Simulation summary

CoMnTaTi (P4mm) / DFT (r2SCAN) / total magnetic moment per atom: 0.24 μB per atom
Am4Mn3NiO12 (P-1) / r2SCAN+U / total magnetic moment per atom: 0.55 μB per atom